amorphous InGaZnO4, Ga atom (neighbours O at 1.80, 1.83 and 1.84 Å; H at 1.66 Å; nearest metal Zn at 2.91 Å; 1.66 Å from the defect) at an O vacancy holding one H (charge +1; as H on metal; the missing O was bonded to 1 In, 1 Ga and 1 Zn; nearest metals Ga at 2.0 Å, Zn at 2.0 Å, In at 2.5 Å, Zn at 3.2 Å and In at 3.4 Å)
functional: LAK ΔSCF on r2SCAN geometries
remark: not checked against measurements; a learned potential made the glass; without the cell's charged background, about 0.2 eV higher per unit of positive charge
core-level Ga 2p binding-energy shift (relative to its element's mean in the defect-free film): -0.12 eV

F on O's site in a stack of amorphous Al2O3 between TaN(001) electrodes, 2.0 Å from the electrode's outer plane at interface 1, at a site bonded to 2 Al + 1 Ta, 8.0×10¹³ per cm²
functional: HSE06
remark: one site in one model; only its sign was checked against measurements
shift of the electron barrier (positive if the effective work function rises): -0.22 eV

a-SiO₂ (4.1 OH/nm²), Si atom (in a molecule with no bond to the surface; bonded to 2 H and 2 N) of intact adsorbed SiH2(NHtBu)2, adsorbed at a surface density of 0.69 × 10¹⁴ per cm²
functional: r2SCAN+rVV10
remark: one small patch, and a learned potential made the glass; the surface is metastable, as it has a lower form
bond length Si-H: 1.49 Å
shortest bond length Si-N: 1.71 Å
longest bond length Si-N: 1.74 Å
height above the adsorbate-free surface's top heavy atom: -0.1 Å

hexagonal La2O3 (P-3m1), Ag migration by the interstitial mechanism, path: the lowest for long-range travel within one plane, charge +1
functional: HSE06
remark: not checked against measurements
lowest principal value of the saddle's elastic dipole less the ground state's orientation average (positive if it expands the crystal): 4.4 eV
middle principal value of the saddle's elastic dipole less the ground state's orientation average (positive if it expands the crystal): 4.5 eV
highest principal value of the saddle's elastic dipole less the ground state's orientation average (positive if it expands the crystal): 18.8 eV

gallium zinc oxide (amorphous, 2 Ga per 1 Zn), Ga atom (neighbours O at 1.78, 1.83, 1.88 and 1.90 Å; nearest metal Ga at 2.97 Å; 4.34 Å from the defect) at an O vacancy (charge +1; the missing O was bonded to 3 Ga; nearest metals Ga at 1.8 Å, Ga at 1.8 Å, Ga at 2.6 Å, Ga at 3.5 Å and Ga at 3.5 Å)
functional: LAK on r2SCAN geometries
remark: not checked against measurements; a learned potential made the glass; the isotropic part lacks core polarization; this form is never the stable one in HSE06
isotropic ⁶⁹Ga hyperfine coupling: 50.5 MHz
principal ⁶⁹Ga hyperfine value (smallest in size): 47.7 MHz
principal ⁶⁹Ga hyperfine value (middle in size): 48.0 MHz
principal ⁶⁹Ga hyperfine value (largest in size): 55.7 MHz

amorphous InGaZnO_x (In/Ga/Zn molar ratio 5/1/3), In atom (with a share of the trapped electrons; neighbours O at 2.18, 2.19, 2.28, 2.31 and 2.52 Å; nearest metal In at 2.91 Å; 1.89 Å from the defect) at an O vacancy holding one H (charge -1; as H on metal; the missing O was bonded to 2 In, 1 Ga and 1 Zn; nearest metals In at 1.8 Å, In at 1.9 Å, In at 2.7 Å, In at 3.3 Å and Ga at 3.6 Å)
functional: r²SCAN
remark: not checked against measurements; a learned potential made the glass; it may ionize in a larger cell; metals trap two of the electrons, and in HSE06 such forms are almost never as stable as charge +1; without the cell's charged background, about 0.2 eV higher per unit of positive charge; with the core hole its sign may differ
initial-state In 1s binding-energy shift (relative to its element's mean in the defect-free film): 0.28 eV
initial-state In 1s binding-energy shift (relative to the same atom without the defect): 0.49 eV

the reaction Ir(CH2CHCH2)* + H* → Ir* + CH3CHCH2* on Si-terminated IrSi(011) (axes b < a < c)
functional: rev-vdW-DF2
remark: the saddle is only one stage's, and another may be higher; the barrier may be far too high, as the path may not begin at the reactant's lowest pose; DFT didn't follow the whole path
Ir-C distance in the transition state (breaking bond): 2.90 Å
C-H distance in the transition state (forming bond): 1.10 Å
magnitude of the transition state's imaginary frequency (rigid slab): 137 cm-1
net Bader charge on the adsorbate in the transition state: -1.09 e
zero-point correction to the forward barrier: 0.07 eV

wurtzite Al₀.₆₇Sc₀.₃₃N carrying Zn on the cation sublattice at 8.33% site occupancy and O on the anion sublattice at 8.33% site occupancy, fully relaxed Al₂₈Sc₁₆Zn₄N₄₄O₄ supercell, one special quasi-random structure
functional: r2SCAN+rVV10
remark: this method missed its lab check
optical permittivity perpendicular to c: 4.98
optical permittivity along c: 5.26

Si–N bond cleavage by aqueous HF₂⁻ in the silicon nitride cluster model Si(NH₂)₃-NHSiF₃, 3 additional explicit water molecules, 1 M etchant, associative mechanism
functional: LC-ωPBE-D3(BJ)/SMD//B3LYP-D4
remark: this method missed its lab check; in ωB97M-V/SMD it lies below a neighboring minimum, so is no barrier from that side
Gibbs energy of the third transition state relative to the separated reactants (Si-N breaks and H transfer, 25 °C): 41.8 kJ/mol

amorphous InGaZnO_x (In/Ga/Zn molar ratio 1/4/1), O atom (bonded to 1 In and 2 Ga; 2.78 Å from the defect) at an O vacancy holding two H (charge 0; as two H on metals; the missing O was bonded to 1 In and 2 Ga; nearest metals Ga at 2.1 Å, Ga at 2.4 Å, In at 2.5 Å, Ga at 2.9 Å and Ga at 3.3 Å)
functional: HSE06 on r2SCAN geometries
remark: such values missed their lab check; a learned potential made the glass
quadrupole coupling C_Q of ¹⁷O: 5.61 MHz

tetragonal (P42/nmc) ZrO2 with Sb on 12.5% of the cation sites and compensating vacancies on 3.12% of the O sites, stress-free, one quasi-random Zr28Sb4O62 cell
functional: r²SCAN
remark: the same calculation in r2SCAN+rVV10 missed its lab check; the tetragonal cell is distorted, and is tetragonal only on average
energy relative to the polar Pca21 phase: -21.4 meV per formula unit

[Mn(NH₃)₄(H₂O)₂]²⁺ + NH₃ ⇌ [Mn(NH₃)₅(H₂O)]²⁺ + H₂O in water
functional: LC-ωPBE-D3(BJ)/SMD//B3LYP-D4 with no outer waters
remark: the same calculation in ωB97M-V/SMD missed its lab check; the method's mean absolute error on like measurements is 8.8 log units
log10 of the binding constant at 25 °C: 3.0

the gas-phase reaction Ru(chd)(CO)2 + B(OH)(OSiH3)2 → RuH(OB(OSiH3)2)(chd)(CO)2, second reactant: a molecular model of boron's hydroxyl; surface modeled: silica; chd: 1,3-cyclohexadiene
functional: r2SCAN-D4//ωB97X-D3(BJ)
remark: not checked against measurements; a species has a lower, rearranged form; the path may end in a higher isomer of the product
reaction enthalpy at 298 K: -32.8 kJ/mol

planar-constrained layered hexagonal phase of Al₀.₇₅Sc₀.₂₅N with 8.33% of the cations replaced by Zn and 8.33% of the anions by O, fully relaxed Al₃₂Sc₁₂Zn₄N₄₄O₄ supercell, one special quasi-random structure
functional: PBEsol
remark: not checked against measurements
lattice constant a: 3.405 Å
lattice constant c: 4.280 Å

Al₂SiO₅ (amorphous), one N2 molecule, within a ring of 2 Al, 3 Si and 5 O at a single cell's bottleneck, centred 1.59 Å from the nearest atom of the undeformed glass, tightest contact 2.05 Å between N and Al
functional: r2SCAN on r2SCAN+rVV10 geometries
remark: not checked against measurements; a learned potential made the glass
barrier to permeation (highest point of the easiest path through the glass, relative to the free gas): 3.71 eV
barrier to diffusion (highest point of the easiest path through the glass, relative to the lowest site): 2.59 eV

originally adsorbate-free Si(100) with buckled dimer rows in p(2×2) order, with 6.8 Br nm⁻² added by adsorption, removal of one surface atom as SiBr4(g), cell area 1.18 nm²
functional: rev-vdW-DF2//r2SCAN+rVV10
remark: not checked against measurements; an upper bound
removal energy (at the easiest site found, with any ligands taken from the surface): 5.65 eV

gas-phase dissociative ionization e⁻ + NHMe → CH3⁺ + NH + 2 e⁻, parent molecule: methylaminyl radical
functional: CCSD(T)//ωB97X-D3(BJ)
remark: not checked against measurements
thermochemical threshold energy at 0 K: 13.06 eV

wurtzite GaN co-doped with Sr (25% of cation sites) and Zr (25% of cation sites), fully relaxed, single Ga₂₄Sr₁₂Zr₁₂N₄₈ SQS, single domain
functional: PBEsol
remark: the same calculation in r2SCAN+rVV10 missed its lab check
piezoelectric constant d33: 23.2 pm/V
piezoelectric constant d31: -8.4 pm/V
piezoelectric constant d15: -6.6 pm/V
piezoelectric constant d33,f of a clamped film (along c): 13.15 pm/V

gas-phase reaction CoCp(CO)2 + H2O → Co(OH)(CO)2 + CpH
functional: transition-state theory on ωB97M(2)//PBE0-D3(BJ)
remark: not checked against measurements; the saddle lies below the separated products; far from the other functionals; a ground state's spin is unsure; the products need a change of spin; the barrier from the reactants' complex may be much higher
log10 of the rate per molecule in s⁻¹ under 100 Pa of the co-reactant (200 °C): -27.1
log10 of the rate per molecule in s⁻¹ under 100 Pa of the co-reactant (300 °C): -20.6
log10 of the rate per molecule in s⁻¹ under 100 Pa of the co-reactant (400 °C): -16.1

Cl atom transfer from adsorbed SiClN(CH₃)₂ to the Si-terminated NiSi₂(111) surface, leaving SiN(CH₃)₂*
functional: harmonic transition-state theory on rev-vdW-DF2
remark: this method missed its lab check on barriers
log10 of the forward rate constant in s⁻¹ (200 °C): 8.5
log10 of the forward rate constant in s⁻¹ (300 °C): 9.5
log10 of the forward rate constant in s⁻¹ (400 °C): 10.2
log10 of the backward rate constant in s⁻¹ (300 °C, per site at unit coverages): 7.4

O vacancy near an interface of the HfO₂/SiO₂/Si(001) stack, 2.1 Å into the amorphous SiO2 from interface 2, the first interface of SiO2 with HfO2, at a site bonded to 2 Si
functional: HSE06
remark: one site in one model; a metastable level; includes a wider rearrangement of the stack; not converged with the cell's size; this method missed its lab check
mass-weighted displacement ΔQ between the charge states (+2/+1): 3.8 amu^½ Å

Fe(CO)₄(g) dissociating to Fe(CO)₃(g) and CO(g)
functional: PBE0-D3(BJ)//ωB97X-D3(BJ)
remark: not checked against measurements; a ground state's spin is unsure
bond dissociation energy at 0 K: 1.44 eV

bare RuAl(110) surface, F atom (bonded to Mo, and to Al of the surface; F-Mo 2.26 Å, F-surface Al 1.81 Å; one of 2 alike) of intact adsorbed MoF6, adsorbed at a surface density of 1.00 × 10¹⁴ per cm²
functional: r2SCAN ΔSCF on r2SCAN+rVV10 geometries
remark: not checked against measurements; partly dissociated, with a bond stretched by over 18%; at best metastable, as a reacted form is lower
core-level F 1s binding-energy shift (relative to F bonded to Mo in gaseous MoF6, after adding the adsorbate-free surface's work function): -4.16 eV
initial-state part of the F 1s shift (relative to F bonded to Mo in gaseous MoF6, after adding the adsorbate-free surface's work function): -1.78 eV
final-state (screening) part of the F 1s shift (relative to F bonded to Mo in gaseous MoF6, after adding the adsorbate-free surface's work function): -2.38 eV

clean Si₀.₅Ge₀.₅(001)-(2×1) strained to Si (−2.0%), reaction Si2H6(g) → Si2H5* + H* (dissociative adsorption) at the two atoms of one dimer (bare Si and bare Si), surface supercell of 2.36 nm²
functional: transition-state theory on HSE06-D3(BJ)//r2SCAN+rVV10
remark: r2SCAN+rVV10 missed its lab check on barriers; one random arrangement of the alloy
log10 of the rate constant of crossing the barrier in s⁻¹ (from the adsorbed state, 1000 °C): 11.0

amorphous Si3N4 with 4.3 NH2 and 4.3 NH per nm², reaction [C2H2N3]* + Hf(NMe2)4 → NMe2* + [C2H2N3]Hf(NMe2)3 (Hf(NMe2)4 = tetrakis(dimethylamido)hafnium) at a full inhibitor layer of 1,2,4-triazole (bound by triazole + NH2* → C2H2N3* + NH3; 3.4 per nm²), less one molecule per cell,, 1.16 nm² cell, gas at 10 Pa
functional: transition-state theory on HSE06-D3(BJ)//r2SCAN+rVV10
remark: not checked against measurements; its edge-sharing tetrahedra may be unusually reactive; one patch of a glass that a learned potential made; the slab has a lower form; with estimated vibrations
log10 of the rate constant of the reaction from the adsorbed state in s⁻¹ (250 °C): -5.9

amorphous InGaZnO_x (In/Ga/Zn molar ratio 2/3/1), O atom (of a hydroxyl; neighbours Ga at 1.90 Å (which has 4 O), In at 2.12 Å (6 O); H at 1.004 Å; 1.0 Å from the defect) at interstitial H (charge -1; as a hydroxyl; nearest metals Ga at 2.5 Å, In at 2.5 Å, Ga at 2.6 Å, Ga at 3.0 Å and Ga at 3.0 Å)
functional: r2SCAN ΔSCF
remark: a learned potential made the glass; it may ionize in a larger cell; metals trap two of the electrons, and in HSE06 such forms are almost never as stable as charge +1; without the cell's charged background, about 0.2 eV higher per unit of positive charge
core-level O 1s binding-energy shift (relative to its element's mean in the defect-free film): 1.26 eV

Pca2₁ HfO₂, (111) film, equibiaxial strain +3%, single domain, long axis labelled 1, polarization axis labelled 3 with its sense taken from the fluorite parent
functional: r2SCAN+rVV10
remark: not checked against measurements
piezoelectric constant d33,f of a clamped film (along its normal): -0.38 pm/V

bare Pt(111) slab, O atom (in CO; bonded to C) of the adsorbed product of the step Mo(CO)6 → Mo(CO)5* + CO*, adsorbed at a surface density of 0.94 × 10¹⁴ per cm²
functional: PBEsol ΔSCF on r2SCAN+rVV10 geometries
remark: not checked against measurements; the program warned about the relaxation's electronic state; the product may have lower forms
core-level O 1s binding-energy shift (relative to O bonded to C in gaseous hexacarbonylmolybdenum, after adding the adsorbate-free surface's work function): -3.52 eV

gas-phase dissociative electron attachment e⁻ + Zr(MeCp)2(OMe) → Zr(MeCp)2⁻ + OCH3
functional: r2SCAN-D4//ωB97X-D3(BJ)
remark: not checked against measurements
thermochemical threshold energy at 0 K: 4.12 eV

wurtzite Al0.83Sc0.17N with Gd on 4.17% of the cation sites, stress-free, one quasi-random Al38Sc8Gd2N48 cell, single domain
functional: HSE06
remark: not checked against measurements
elastic constant C11: 331 GPa
elastic constant C12: 142 GPa
elastic constant C13: 125 GPa
elastic constant C33: 274 GPa
elastic constant C44: 102 GPa

second activated complex formed as Cl⁻ breaks the Sn–O bond of Sn(OH)₃-OSn(OH)₃ (a cluster mimicking SnO₂) in aqueous solution, 3 further explicit waters, etchant at 1 mol/L, a path on which the metal first binds the new group; at this point: Sn-O breaks
functional: ωB97M-V/SMD//B3LYP-D4
Sn-O Wiberg bond order (bond to the leaving group): 0.04
intrinsic atomic orbital charge on the central Sn: 1.85 e
intrinsic atomic orbital charge on the leaving O: -0.91 e

amorphous InGaZnO_x (In/Ga/Zn molar ratio 3/1/2), Zn atom (bonded to 4 O at 1.93 to 2.12 Å), defect-free quenched configuration #2
functional: r2SCAN with semicore states
remark: such values missed their lab check; a learned potential made the glass; the sign means little, as η is near 1
quadrupole coupling C_Q of ⁶⁷Zn: -20.4 MHz